Computed values

According to r²SCAN, β-Ga2O3 (C2/m) with 4.17% Ti occupancy of the Ga sublattice (N_Ti = 1.6×10²¹ cm⁻³) (periodic array of neutral dopants, site beside 6 O, at the undoped r2SCAN lattice, site symmetry m) (remark: not checked against measurements) has a ⟨d_NN⟩ around Ti of 2.043 Å, a minimum nearest-neighbour distance of Ti of 1.951 Å, a longest Ti nearest-neighbor bond length of 2.134 Å, a Ti off-center displacement of 0.02 Å, a total magnetization per dopant atom of 0.93 μ_B and an average distance from the original host atom to its nearest neighbors before substitution of 1.998 Å.

According to r²SCAN, InGaZnO4 (R3m) with Ti on 25% of the In sites (3.1×10²¹ cm⁻³) (crystal with Ga and Zn in separate layers, periodic array of neutral dopants, at the undoped r2SCAN lattice, site symmetry 3m) (remark: not checked against measurements) has a ⟨d_NN⟩ around Ti of 2.086 Å, a minimum nearest-neighbour distance of Ti of 2.075 Å, a longest Ti nearest-neighbor bond length of 2.097 Å, a Ti off-center displacement of 0.02 Å, a total magnetization per dopant atom of 0.80 μ_B and an average distance from the original host atom to its nearest neighbors before substitution of 2.188 Å.